{"formula": "bare W(110)", "case": "tricarbonyl(trimethylenemethane)ruthenium adsorbed on a full inhibitor layer of butanethiol (bound by BuSH → C4H9S* + ½ H2; 6.1 per nm²), 1.48 nm² cell, gas at 10 Pa", "xc": "transition-state theory on rev-vdW-DF2//r2SCAN+rVV10", "remark": "not checked against measurements; with estimated vibrations", "log₁₀ of the equilibrium fractional surface coverage of the undissociated molecule at 250 °C, reactions excluded": -12.0}
{"formula": "aminated m-HfO2(001) slab carrying bridge-bonded NH2 (3.8 nm⁻²) and bridge-bonded OH (3.8 nm⁻²)", "case": "reaction N-H* + MoCl5 → N-MoCl4* + HCl, lateral cell area: 1.06 nm²", "xc": "r2SCAN+rVV10", "remark": "other bonds change too; the slab has a lower form", "d(Mo–N) of the new bond in the product [angstrom]": 1.70}
{"formula": "bare TiN(100)", "case": "reaction CCTBA → Co2(CO)6* + C6H10* (CCTBA = dicobalt hexacarbonyl tert-butylacetylene) at a full inhibitor layer of butanethiol (bound by BuSH → C4H9S* + ½ H2; 5.6 per nm²), less one molecule per cell,, 1.78 nm² cell, gas at 10 Pa", "xc": "transition-state theory on r2SCAN+rVV10", "remark": "not checked against measurements; a surface atom is drawn up, over an unknown barrier; from a constrained structure, not a true saddle; its electronic state is in doubt; the inhibitors move aside, over an unknown barrier; the reference layer relaxed to a lower form; with estimated vibrations", "log10 A (s⁻¹), reaction from the adsorbed state, 250 °C": 12.9, "log10(k/s⁻¹) from the adsorbed state at 250 °C": -54.9}
{"formula": "amorphous SiO2 with 4.1 OH/nm²", "case": "reaction C6H15Si* + H2O → C6H16OSi + H* at a full inhibitor layer of butyl(dimethylamino)dimethylsilane (bound by SiMe2(nBu)(NMe2) + H* → SiC6H15* + C2H7N; 2.1 per nm²), 10 Pa gas pressure, 1.45 nm² cell", "xc": "transition-state theory on rev-vdW-DF2//r2SCAN+rVV10", "remark": "r2SCAN+rVV10 missed its lab check on layers' densities and losses; a higher saddle may lie on the way; one patch of a glass that a learned potential made; the slab has a lower form", "common logarithm of the net per-site reaction rate in s⁻¹ at 150 °C, competition from other reactions ignored": -11.5, "common logarithm of the net per-site reaction rate in s⁻¹ at 250 °C, competition from other reactions ignored": -9.3, "common logarithm of the net per-site reaction rate in s⁻¹ at 350 °C, competition from other reactions ignored": -7.7, "common logarithm of the net per-site reaction rate in s⁻¹ at 450 °C, competition from other reactions ignored": -6.6}
{"formula": "clean Ru(0001) surface", "case": "reaction C5H9O2* + H2O → tBuCOOH + OH* at a full inhibitor layer of pivalic acid (bound by tBuCOOH → C5H9O2* + ½ H2; 3.8 per nm²), 10 Pa gas pressure, 1.57 nm² cell", "xc": "transition-state theory on r2SCAN+rVV10", "remark": "this method missed its lab check on layers' densities and losses; the loss may only thin the layer; with estimated vibrations", "common logarithm of the net per-site reaction rate in s⁻¹ at 150 °C, competition from other reactions ignored": -5.7, "common logarithm of the net per-site reaction rate in s⁻¹ at 250 °C, competition from other reactions ignored": -3.0, "common logarithm of the net per-site reaction rate in s⁻¹ at 350 °C, competition from other reactions ignored": -1.4, "common logarithm of the net per-site reaction rate in s⁻¹ at 450 °C, competition from other reactions ignored": -0.3}
{"formula": "clean Cu(111) surface", "case": "reaction Ru(tmm)(CO)3 → Ru(tmm)(CO)2* + CO* (Ru(tmm)(CO)3 = tricarbonyl(trimethylenemethane)ruthenium) at a full inhibitor layer of imidazole (bound by imidazole → C3H3N2* + ½ H2; 6.1 per nm²), less one molecule per cell,, 10 Pa gas pressure, 1.48 nm² cell", "xc": "transition-state theory on rev-vdW-DF2//r2SCAN+rVV10", "remark": "not checked against measurements; an unconfirmed saddle; with estimated vibrations", "log10(k/s⁻¹) from the adsorbed state at 250 °C": -6.7}